Computed values

According to r²SCAN+rVV10, Bi2Mg2Ba2Sb (C2/m) has a Vzz at the Sb nucleus of 13.8 ×10²¹ V/m², an antimony electric field gradient (EFG) asymmetry parameter of 0.07, an absolute value of eQV_zz/h at the antimony nucleus of 181 MHz and a highest ν_NQR(Sb) of 54.2 MHz.
At the r²SCAN+rVV10 level, C4H14N2O6S2Zn (C2/c) shows a Vzz at the N nucleus of 2.54 ×10²¹ V/m², a nitrogen electric field gradient (EFG) asymmetry parameter of 0.19, an absolute value of eQV_zz/h at the nitrogen nucleus of 1.25 MHz, a highest ν_NQR(N) of 1.00 MHz, a Vzz at the Zn nucleus of -2.64 ×10²¹ V/m² and a zinc electric field gradient (EFG) asymmetry parameter of 0.37.
At the r2SCAN meta-GGA level, ZrTiIr2 (P4/mmm) shows a Vzz at the Zr nucleus of -6.14 ×10²¹ V/m², a zirconium electric field gradient (EFG) asymmetry parameter of 0.00, an absolute value of eQV_zz/h at the zirconium nucleus of 26.1 MHz, a highest ν_NQR(Zr) of 7.84 MHz, a Vzz at the Ti nucleus of 0.97 ×10²¹ V/m² and a titanium electric field gradient (EFG) asymmetry parameter of 0.00.
According to r2SCAN meta-GGA, GaMnNi2 (I4/mmm) has a Vzz at the Ni nucleus of -1.98 ×10²¹ V/m², a nickel electric field gradient (EFG) asymmetry parameter of 0.00, an absolute value of eQV_zz/h at the nickel nucleus of 7.76 MHz, a highest ν_NQR(Ni) of 3.88 MHz, a Vzz at the Mn nucleus of -0.23 ×10²¹ V/m² and a manganese electric field gradient (EFG) asymmetry parameter of 0.00.